According to DFT (PBE), c-boron nitride (ε_[110] = +2.4%, uniaxial) has a strain energy of 8.950 meV atom⁻¹ and a uniaxial tensile stress (negative in compression) of 19.49 GPa.
According to DFT (PBEsol), trigonal In6As5Sb (P3m1) (-4.5% equibiaxial strain in (11-20)) has a strain energy of 37.48 meV atom⁻¹ and a direction-averaged in-plane stress σip (positive for tension) of -4.631 GPa.
At the MACE-MPA-0 (machine-learned potential) level, a freestanding sheet of ScGe2SbS5 (under an in-plane biaxial strain of +1%) shows a strain energy of 1.244 meV atom⁻¹ and an average in-plane stress (tensile positive) of 1.386 N/m.
At the MACE-MPA-0 (machine-learned potential) level, LiNbO3-type manganese titanate (-2.25% equibiaxial strain in (0001)) shows a strain energy of 12.07 meV atom⁻¹ and a direction-averaged in-plane stress σip (positive for tension) of -7.527 GPa.
At the DFT (PBE) level, orthorhombic TaNb3C2N2 (Pmm2) (-2.25% equibiaxial strain in (100)) shows a strain energy of 23.21 meV atom⁻¹ and a direction-averaged in-plane stress σip (positive for tension) of -15.27 GPa.
At the DFT (PBE) level, CeNi4Si (Cmmm) (-1.5% biaxial strain in the (001) plane) shows a strain energy of 4.807 meV atom⁻¹ and a direction-averaged in-plane stress σip (positive for tension) of -3.876 GPa.
According to PET-OMat-S (machine-learned potential), a freestanding sheet of tin monosulfide (uniaxial ε = +0.8% along the shortest lattice translation) has a strain energy of 0.197 meV atom⁻¹ and a uniaxial stress as force per unit width (positive for tension) of 0.186 N/m.
According to r2SCAN+D3(BJ)-ATM, hexagonal tungsten disulfide (P63/mmc) (-2.4% equibiaxial strain in (0001)) has a strain energy of 21.24 meV atom⁻¹ and a direction-averaged in-plane stress σip (positive for tension) of -8.097 GPa.